Simulation summary

At the PET-OMat-S (machine-learned potential) level, a sheet of ordered SnS1.25Te0.25Se0.5 shows an energy of mixing from Sn4S5Se3 and Sn4S5Te3 as such sheets of -0.108 meV/atom. At the PBEsol level, a sheet of ordered SnS1.25Te0.5Se0.25 (remark: doubtful: it includes the strain energy of another functional's geometry) shows an energy of mixing from Sn4S5Se3 and Sn4S5Te3 as such sheets of 9.345 meV/atom.